{"formula": "Na₂HfF₆", "sg": "Immm", "xc": "DFT-PBEsol", "remark": "without LO-TO splitting", "maximum zone-center phonon frequency (no LO-TO splitting) [cm-1]": 522}
{"formula": "CoPtNiSi6", "sg": "P3m1", "xc": "MACE-MPA-0 (machine-learned potential)", "remark": "without LO-TO splitting", "maximum zone-center phonon frequency (no LO-TO splitting) [cm-1]": 363}
{"formula": "TaW2Al5", "sg": "P4/mmm", "xc": "DFT-PBEsol", "remark": "without LO-TO splitting", "maximum zone-center phonon frequency (no LO-TO splitting) [cm-1]": 353}
{"formula": "Ti₅Ga", "sg": "Cmmm", "xc": "MACE-MPA-0 (machine-learned potential)", "remark": "without LO-TO splitting", "maximum zone-center phonon frequency (no LO-TO splitting) [cm-1]": 198}
{"formula": "PbAl₂HfO₆", "sg": "Amm2", "xc": "SevenNet-l3i5 (machine-learned potential)", "remark": "without LO-TO splitting", "maximum zone-center phonon frequency (no LO-TO splitting) [cm-1]": 757}
{"formula": "Li₂Ba₇Sn₂P₁₂O₄₀", "sg": "P-1", "xc": "DFT-PBEsol", "remark": "without LO-TO splitting", "maximum zone-center phonon frequency (no LO-TO splitting) [cm-1]": 1222}
{"formula": "Bi₂RuAlO₆", "sg": "R-3", "xc": "MACE-MPA-0 (machine-learned potential)", "remark": "without LO-TO splitting", "maximum zone-center phonon frequency (no LO-TO splitting) [cm-1]": 578}
{"formula": "MgZrPd₂", "sg": "P6₃/mmc", "xc": "DFT-HSE06", "remark": "without LO-TO splitting", "maximum zone-center phonon frequency (no LO-TO splitting) [cm-1]": 314}